Calculated properties

r2SCAN run on Al₄CoLa in Cmcm finished: resistivity times mean free path along worst axis = 45.0 ×10⁻¹⁶ Ω m²